Calculated properties

r2SCAN meta-GGA predicts that a Zn atom (neighbours O at 1.92, 1.98 and 2.00 Å; H at 1.70 Å; nearest metal Zn at 2.82 Å; 1.7 Å from the defect) at interstitial H (charge -1; as H on metal; nearest metals Zn at 1.7 Å, In at 1.8 Å, Ga at 2.5 Å, Zn at 3.3 Å and Zn at 3.3 Å) in melt-quenched amorphous InGaZnO4 (quench rate 270 K/ps) (remark: such values missed their lab check; a learned potential made the glass; usually not the lowest form at this charge) has a C_Q(⁶⁷Zn) of 23.2 MHz and an EFG asymmetry parameter η of 0.70.